Simulation summary

AuAlSe2 (space group No. 84), constrained to the AgAlSe2 lattice / DFT-r2SCAN (remark: doubtful: two programs disagree under PBEsol) / mean distance from the Au site to its 2 nearest neighbours: 2.437 Å
AuNCO (space group No. 11) / r²SCAN+D3(BJ) / mean distance from the Au site to its 2 nearest neighbours: 2.035 Å